Simulation summary

[r2SCAN+rVV10] NbWS2Se2 (P3m1), neutral native tungsten interstitial, simulation box of 48 atoms: density of states within about 0.4 eV of the Fermi energy = 0.432 states/eV per atom
[PBEsol] MoPtNi2 (I4/mmm), neutral platinum monovacancy, simulation box of 32 atoms: density of states within about 0.4 eV of the Fermi energy = 0.897 states/eV per atom
[HSE12s] calcium diantimonide (Fddd), substitutional arsenic impurity at the antimony site (next to 4 Ca and 8 Sb), sublattice concentration 1/16 (remark: doubtful): density of states within about 0.4 eV of the Fermi energy = 0.241 states/eV per atom
[PBEsol] Sc2VIr5B2 (P4/mbm), Mn substituting for Ir (4-fold site), 1 in 20: density of states within about 0.4 eV of the Fermi energy = 0.539 states/eV per atom, spin polarisation in the vicinity of the Fermi level = 15.03 %, largest local magnetic moment (spin contribution) = 0.427 μ_B
[MS-PBEl] CrSnO2 (R-3m), neutral chromium monovacancy, simulation box of 28 atoms: density of states within about 0.4 eV of the Fermi energy = 0.282 states/eV per atom, spin polarisation in the vicinity of the Fermi level = 63.78 %, net μ_spin per cell = 16.1 μ_B, largest local magnetic moment (spin contribution) = 2.710 μ_B
[r2SCAN+rVV10] Zr4Co7Ge6 (Im-3m), neutral germanium antisite on the cobalt site (6-fold site), simulation box of 34 atoms: density of states within about 0.4 eV of the Fermi energy = 0.680 states/eV per atom
[r²SCAN] Rh3CuGa4 (C2/m), substitutional iridium impurity at the rhodium site (12-fold site), sublattice concentration 1/12: density of states within about 0.4 eV of the Fermi energy = 0.288 states/eV per atom
[HSE06] Ca2PtPd3Ga4 (P-4m2), neutral gallium antisite on the palladium site (4-fold site), simulation box of 30 atoms: density of states within about 0.4 eV of the Fermi energy = 0.397 states/eV per atom